{"compound": "CaVSe3", "space_group": "Pnma", "method": "r2SCAN+rVV10", "density of states within about 0.4 eV of the Fermi energy [states/eV per atom]": 0.473, "spin polarization near the Fermi level [%]": 80.53, "maximum atom-resolved spin moment [μ_B]": 1.597}
{"compound": "Mo3VB4", "space_group": "Cmc2_1, orthorhombic", "system": "50% unlike-species pairs, Cmc21 ordering", "method": "HSE", "density of states within about 0.4 eV of the Fermi energy [states/eV per atom]": 0.398}
{"compound": "ordered NbS0.5Se0.5Te", "space_group": "P3m1, trigonal", "system": "10% unlike-species pairs, P3m1 ordering", "method": "optB88-vdW", "density of states within about 0.4 eV of the Fermi energy [states/eV per atom]": 0.710}
{"compound": "Pt3V2S4Se6", "space_group": "P3m1, trigonal", "method": "r2SCAN+D3(BJ)", "density of states within about 0.4 eV of the Fermi energy [states/eV per atom]": 0.422, "spin polarization near the Fermi level [%]": 68.00, "maximum atom-resolved spin moment [μ_B]": 1.487}